celestine (strontium sulfate) by r2SCAN => avg. Bader charge (Sr) 1.74 e, avg. Bader charge (S) 4.08 e, avg. Bader charge (O) -1.45 e
Ti3Nb2Ga2 (R-3m) by r2SCAN => DOS(EF) 1.05 per eV per atom